Computed values

r²SCAN+rVV10 run on (0001) 2Ha-tantalum(IV) selenide surface, outermost layer Se, subsurface Ta, from the bulk band edges finished: ionization energy = 5.69 eV
hybrid DFT (HSE06) run on tetragonal PdSe (palladium monoselenide) (space group P4_2/mbc, No. 135), iodine at the selenium position (I_Se), lattice site 16i, frac. coords [0.11, 0.82, 0.22] (remark: further charges may be stable) finished: (0/+) defect level above the top of the valence band = 0.91 eV, (0/+) defect level below the bottom of the conduction band = 0.01 eV
r²SCAN with HSE06 band edges run on cubic Ba2YTaO6 (barium yttrium tantalate) (space group Fm-3m, No. 225), antisite tantalum on the yttrium sublattice (Ta_Y) (remark: The perfect crystal gains by a distortion that a defect or a carrier set off in another calculation, so it is probably unstable at 0 K, and these numbers are for the undistorted form) finished: (+/2+) defect level above the top of the valence band = 4.60 eV, (+/2+) defect level below the bottom of the conduction band = 0.36 eV, (-/+) defect level above the top of the valence band = 4.79 eV, (-/+) defect level below the bottom of the conduction band = 0.18 eV
hybrid DFT (HSE06) run on tetragonal LaCuOS (lanthanum copper oxysulfide) (space group P4/nmm, No. 129), vacant copper site (Va_Cu) finished: (-/0) defect level above the top of the valence band = 0.04 eV, (-/0) defect level below the bottom of the conduction band = 2.85 eV
hybrid DFT (HSE06) run on theta-Al2O3 (space group C2/m), Hf on Al's site next to Si on Al's site finished: (0/2+) defect level above the top of the valence band = 4.87 eV, (0/2+) defect level below the bottom of the conduction band = 1.70 eV, (-/0) defect level above the top of the valence band = 6.07 eV, (-/0) defect level below the bottom of the conduction band = 0.50 eV, (2-/-) defect level above the top of the valence band = 6.29 eV, (2-/-) defect level below the bottom of the conduction band = 0.28 eV
r²SCAN with HSE06 band edges run on orthorhombic ZnSn2O5 (space group Cmcm, No. 63), iron at the tin position (Fe_Sn) (remark: further charges may be stable) finished: (0/+) defect level above the top of the valence band = 0.92 eV, (0/+) defect level below the bottom of the conduction band = 1.82 eV, (-/0) defect level above the top of the valence band = 1.64 eV, (-/0) defect level below the bottom of the conduction band = 1.10 eV
r²SCAN with HSE06 band edges run on triclinic Pb4Zr3TiO12 (PZT 75/25) (space group P1, No. 1), vacant zirconium site (Va_Zr), Wyck. 1a, frac. coords. 0.14 0.69 0.37 finished: (-/+) defect level above the top of the valence band = 0.78 eV, (-/+) defect level below the bottom of the conduction band = 3.19 eV
r²SCAN with HSE06 band edges run on monoclinic Rb2NaAl6F21 (space group C2, No. 5), vacant fluorine site (Va_F), Wyck. 4c, x/a = 0.14, y/b = 0.72, z/c = 0.12 (remark: By its imaginary polar vibration the perfect crystal would distort at 0 K, and these numbers are for the undistorted form) finished: number of unpaired electrons in the +1 charge state = 0.00, number of unpaired electrons in the 0 charge state = 1, number of unpaired electrons in the -1 charge state = 0.00